First-principles data

Q: What does rev-vdW-DF2 give for the surface reaction AlF(ads) + H(ads) → Al(ads) + HF(ads) on Al-terminated Ni2Al3(10-11) (remark: a lower path, on which other bonds change too, may exist)?
A: The Al-F distance in the transition state (breaking bond) is 2.81 Å, the F-H distance in the transition state (forming bond) is 1.11 Å, the magnitude of the transition state's imaginary frequency (rigid slab) is 536 cm-1, the net Bader charge on the adsorbate in the transition state is -0.43 e and the zero-point correction to the forward barrier is -0.07 eV.